DFT results

Crystal  Space group  System  Functional  Remark  Result
baddeleyite (zirconium dioxide)  -  zirconium-site rhodium (Rh(Zr)), charge 0, spin 1/2, about C1 symmetry, nucleus: O with 1 Rh at 1.97 Å and 2 Zr at 2.17 to 2.21 Å, 1.97 Å from the atom with the most spin  r2SCAN on HSE06 geometries  in a test radical the isotropic part was over 25% off the all-electron value  isotropic ¹⁷O HFCC -15.2 MHz; ¹⁷O dipolar hyperfine coupling T (A∥ = a_iso + 2T) -19.5 MHz
monoclinic hafnia  P21/c, #14  tungsten–lanthanum complex (W(Hf)–La(Hf)), charge 0, spin 1/2, about C1 symmetry, nucleus: O with 1 W at 1.94 Å and 2 Hf at 2.16 to 2.17 Å, 1.94 Å from the atom with the most spin  PBEsol on HSE06 geometries  -  isotropic ¹⁷O HFCC 3.18 MHz; ¹⁷O dipolar hyperfine coupling T (A∥ = a_iso + 2T) -5.22 MHz; ¹⁷O NQCC -2.50 MHz; Voronoi spin population of the atom 0.038 electrons